Calculated properties

| formula | space group | system | theory | remark | substitution energy [eV] |
|---|---|---|---|---|---|
| tetragonal strontium titanate | - | As-on-Ti substitution (As_Ti), 1 out of 8 | r2SCAN | - | 7.24 |
| Hf₃Nb₄C₂N₅ | P1 | Se-on-N substitution (Se_N) (site 3 of 5), 1 out of 10 | r2SCAN | doubtful: two programs disagree under PBEsol | 4.39 |
| In4N2PSb | Amm2 | Te substituting for Sb, 1 in 4 | r2SCAN | - | -0.65 |
| BiTe₂Br₄ | P-1 | Se-on-Te substitution (Se_Te) (site 2 of 2), 1 out of 8 | HSE06+D3(BJ) | doubtful: it includes the strain energy of another functional's geometry | 0.08 |
| TiSnS2Se2 | Cm | P substituting for S (site 3 of 3), 1 in 12 | LDA | doubtful: it includes the strain energy of another functional's geometry | 1.82 |
| B5N3As2 | Cm | Te substituting for As (site 1 of 2), 1 in 6 | PET-OMat-S (machine-learned potential) | - | 3.47 |
| CuInTe2 | I-42d | Sc substituting for Cu, 1 in 8 | PBEsol | doubtful | -0.67 |
| orthorhombic PtSi | Pnma | Be substituting for Pt, 1 in 16 | HSE06 | doubtful | 2.39 |
| hafnium triselenide (HfSe₃) | P2₁/m | Au-on-Hf substitution (Au_Hf), 1 out of 8 | r2SCAN+rVV10 | - | 5.96 |
| B1 niobium carbide | - | N-on-C substitution (N_C), 1 out of 27 | r2SCAN+D3(BJ)-ATM | doubtful | -1.23 |
| LiLa2FeO6 | R-3 | P substituting for Li, 1 in 4 | PBEsol | not the ground state; doubtful: the cell isn't fully relaxed | -1.90 |
| Sc2S3 | Fddd | In substituting for Sc (site 2 of 2), 1 in 16 | SG4 | - | 3.88 |